Crystal, Symmetry, Method, Remark, Total energy with respect to the Pmm2 configuration with 62% unlike-atom pairs [meV/atom]
HfZr2TiN4, #5, PW91, doubtful: it includes the strain energy of another functional's geometry, -7.142